Compound  Space group  Case  Functional  Surface energy [J/m²]
orthorhombic Ru3Ir  Pmmn, No. 59  (100) facet, 6.4 Å thick  MS-B86bl  2.84
monoclinic Ca2NbN3  C2/c, No. 15  (110) facet, 10.8 Å thick  DFT (r2SCAN)  1.33
tetragonal AgZn2GaO4  I-42m, No. 121  (100) facet, 4.8 Å thick  DFT-PBEsol  1.24
orthorhombic MgZrRh  Pnma, No. 62  (001) facet, 12.2 Å thick  SevenNet-0 (machine-learned potential)  1.73
tetragonal VOF  P41212, No. 92  (001) facet, 4.6 Å thick  DFT-PBEsol  1.47
monoclinic Ti2Nb3Ru5  C2/m, No. 12  (100) facet, 6.5 Å thick  DFT (r2SCAN)  2.57
tetragonal Nb8Ni  I4/mmm, No. 139  (110) facet, 6.8 Å thick  r²SCAN+rVV10  2.75
tetragonal CdZn4S4Se  I-4m2, No. 119  (100) facet, 3.9 Å thick  PET-MAD-S 1.6 (machine-learned potential)  0.41